Task: estimate the mBEEF result for a (0001)-oriented surface of Ba8IrSr6 (space group R-3, No. 148) (14.1 Å film).
Answer: work function Φ 2.49 eV

Q: What does SOGGA give for a (11-20)-oriented surface of F6KPt (space group R-3m, No. 166) (11.4 Å film)?
A: The work function Φ is 8.03 eV.

Q: What does AM05 give for a (10-10)-oriented surface of Co4TaW (space group P-3m1, No. 164) (4.0 Å film)?
A: The work function Φ is 3.93 eV.

Q: What does HSE12 give for a (110)-oriented surface of Sc3Te4 (space group C2/m, No. 12) (11.6 Å film)?
A: The work function Φ is 3.92 eV.

Q: What does r2SCAN give for a (11-20)-oriented surface of BaRh2Zn (space group R3m, No. 160) (8.7 Å film)?
A: The work function Φ is 3.18 eV.

Task: estimate the HSE12s+SOC result for a (110)-oriented surface of N5NbY4 (space group I4, No. 79) (10.6 Å film).
Answer: work function Φ 2.24 eV

Q: What does PBEsol+SOC give for a (001)-oriented film of PdSr2 (about 10 Å thick, with Ca for the outermost Sr)?
A: The work function Φ is 2.59 eV.

Task: estimate the PBEsol result for a (001)-oriented surface of Bi2MgO6 (space group P4_2/mnm, No. 136) (19.6 Å film).
Answer: work function Φ 6.68 eV

Task: estimate the TASK result for a (001)-oriented surface of IrNa2O4 (space group C2/m, No. 12) (15.7 Å film).
Answer: work function Φ 4.21 eV

Q: What does HSEsol give for a (10-10)-oriented surface of Cr4Mo3V2 (space group P-3m1, No. 164) (7.3 Å film)?
A: The work function Φ is 4.18 eV.

Task: estimate the vdW-DF-C09 result for a (101)-oriented surface of AsCoNb4 (space group P4/mcc, No. 124) (3.9 Å film).
Answer: work function Φ 3.89 eV

Q: What does LDA give for the (111) surface of Sc2Ir6B (space group Fm-3m) (13.8 Å film)?
A: The work function Φ is 5.02 eV.